gas-phase reaction MoO2Cl2(NHMe2) → MoO2Cl2 + HNMe2
functional: a collision-limit estimate on ωB97M-V//PBE0-D3(BJ)
remark: not checked against measurements
log10 of the upper limit to the high-pressure-limit rate constant (s⁻¹) at 200 °C: 8.9
log10 of the upper limit to the high-pressure-limit rate constant (s⁻¹) at 300 °C: 10.7
log10 of the upper limit to the high-pressure-limit rate constant (s⁻¹) at 400 °C: 11.8

gas-phase reaction ScCp2(SH) → ScCp2 + SH
functional: a collision-limit estimate on CCSD(T)//PBE0-D3(BJ)
remark: not checked against measurements
log10 of the upper limit to the high-pressure-limit rate constant (s⁻¹) at 200 °C: -24.3
log10 of the upper limit to the high-pressure-limit rate constant (s⁻¹) at 300 °C: -16.9
log10 of the upper limit to the high-pressure-limit rate constant (s⁻¹) at 400 °C: -11.8

gas-phase reaction HfI(NMe2)3 → Hf(NMe2)3 + I
functional: a collision-limit estimate on CCSD(T)//PBE0-D3(BJ)
remark: not checked against measurements
log10 of the upper limit to the high-pressure-limit rate constant (s⁻¹) at 200 °C: -28.2
log10 of the upper limit to the high-pressure-limit rate constant (s⁻¹) at 300 °C: -20.3
log10 of the upper limit to the high-pressure-limit rate constant (s⁻¹) at 400 °C: -14.7

gas-phase reaction InH2(OH) → InH2 + OH
functional: a collision-limit estimate on ωB97M-V//PBE0-D3(BJ)
remark: not checked against measurements
log10 of the upper limit to the high-pressure-limit rate constant (s⁻¹) at 200 °C: -25.4
log10 of the upper limit to the high-pressure-limit rate constant (s⁻¹) at 300 °C: -17.9
log10 of the upper limit to the high-pressure-limit rate constant (s⁻¹) at 400 °C: -12.7

the gas-phase reaction NbMeF4 → NbF4 + Me
functional: a collision-limit estimate on PBE0-D3(BJ)
remark: not checked against measurements
log10 of the upper limit to the high-pressure-limit rate constant (s⁻¹) at 200 °C: -6.8
log10 of the upper limit to the high-pressure-limit rate constant (s⁻¹) at 300 °C: -2.5
log10 of the upper limit to the high-pressure-limit rate constant (s⁻¹) at 400 °C: 0.6

gas-phase reaction [GaMe2(OAc)]2 → 2 GaMe2(OAc)
functional: a collision-limit estimate on r2SCAN-D4//PBE0-D3(BJ)
remark: not checked against measurements
log10 of the upper limit to the high-pressure-limit rate constant (s⁻¹) at 200 °C: 11.1
log10 of the upper limit to the high-pressure-limit rate constant (s⁻¹) at 300 °C: 12.5

the gas-phase reaction ZnCl(NHtBu) → ZnCl + NHtBu
functional: a collision-limit estimate on r2SCAN-D4//PBE0-D3(BJ)
remark: not checked against measurements
log10 of the upper limit to the high-pressure-limit rate constant (s⁻¹) at 200 °C: -14.6
log10 of the upper limit to the high-pressure-limit rate constant (s⁻¹) at 300 °C: -8.8
log10 of the upper limit to the high-pressure-limit rate constant (s⁻¹) at 400 °C: -4.7

gas-phase reaction [MoI4]2 → 2 MoI4
functional: a collision-limit estimate on r2SCAN-D4//PBE0-D3(BJ)
remark: not checked against measurements; a ground state's spin is unsure; at the collision or kT/h limit
log10 of the upper limit to the high-pressure-limit rate constant (s⁻¹) at 200 °C: 13.0
log10 of the upper limit to the high-pressure-limit rate constant (s⁻¹) at 300 °C: 13.1

gas-phase reaction GaCl3(PH3) → GaCl3 + PH3
functional: a collision-limit estimate on ωB97M-V//PBE0-D3(BJ)
remark: not checked against measurements
log10 of the upper limit to the high-pressure-limit rate constant (s⁻¹) at 200 °C: 10.2
log10 of the upper limit to the high-pressure-limit rate constant (s⁻¹) at 300 °C: 11.4
log10 of the upper limit to the high-pressure-limit rate constant (s⁻¹) at 400 °C: 12.2

gas-phase reaction MoCl2(OH)3 → MoCl2(OH)2 + OH
functional: a collision-limit estimate on CCSD(T)//PBE0-D3(BJ)
remark: not checked against measurements
log10 of the upper limit to the high-pressure-limit rate constant (s⁻¹) at 200 °C: -13.9
log10 of the upper limit to the high-pressure-limit rate constant (s⁻¹) at 300 °C: -8.3
log10 of the upper limit to the high-pressure-limit rate constant (s⁻¹) at 400 °C: -4.3

gas-phase reaction Ti(NMe2)2(OH)2 → Ti(NMe2)(OH)2 + NMe2
functional: a collision-limit estimate on ωB97M-V//PBE0-D3(BJ)
remark: not checked against measurements; unsure, as CCSD(T) disagrees
log10 of the upper limit to the high-pressure-limit rate constant (s⁻¹) at 200 °C: -11.8
log10 of the upper limit to the high-pressure-limit rate constant (s⁻¹) at 300 °C: -6.4
log10 of the upper limit to the high-pressure-limit rate constant (s⁻¹) at 400 °C: -2.6

gas-phase reaction Sr(NEtMe)2 → Sr(NEtMe) + NEtMe
functional: a collision-limit estimate on CCSD(T)//PBE0-D3(BJ)
remark: not checked against measurements
log10 of the upper limit to the high-pressure-limit rate constant (s⁻¹) at 200 °C: -9.2
log10 of the upper limit to the high-pressure-limit rate constant (s⁻¹) at 300 °C: -4.1
log10 of the upper limit to the high-pressure-limit rate constant (s⁻¹) at 400 °C: -0.5

gas-phase reaction Mo(MeCp)(CO)2(NO) → Mo(CO)2(NO) + MeCp
functional: a collision-limit estimate on ωB97M-V//PBE0-D3(BJ)
remark: not checked against measurements; unsure, as CCSD(T) disagrees
log10 of the upper limit to the high-pressure-limit rate constant (s⁻¹) at 200 °C: -33.6
log10 of the upper limit to the high-pressure-limit rate constant (s⁻¹) at 300 °C: -24.1
log10 of the upper limit to the high-pressure-limit rate constant (s⁻¹) at 400 °C: -17.3

gas-phase reaction Si(CF3)Cl3 → Si(CF3)Cl2 + Cl
functional: a collision-limit estimate on r2SCAN-D4//PBE0-D3(BJ)
remark: not checked against measurements
log10 of the upper limit to the high-pressure-limit rate constant (s⁻¹) at 200 °C: -31.8
log10 of the upper limit to the high-pressure-limit rate constant (s⁻¹) at 300 °C: -23.2
log10 of the upper limit to the high-pressure-limit rate constant (s⁻¹) at 400 °C: -17.1

gas-phase reaction TaCl5(AsH3) → TaCl5 + AsH3
functional: a collision-limit estimate on ωB97M-V//PBE0-D3(BJ)
remark: not checked against measurements; at the collision or kT/h limit
log10 of the upper limit to the high-pressure-limit rate constant (s⁻¹) at 300 °C: 13.1

gas-phase reaction ZrBr(OMe)3 → ZrBr(OMe)2 + OMe
functional: a collision-limit estimate on CCSD(T)//PBE0-D3(BJ)
remark: not checked against measurements
log10 of the upper limit to the high-pressure-limit rate constant (s⁻¹) at 200 °C: -33.5
log10 of the upper limit to the high-pressure-limit rate constant (s⁻¹) at 300 °C: -24.2
log10 of the upper limit to the high-pressure-limit rate constant (s⁻¹) at 400 °C: -17.7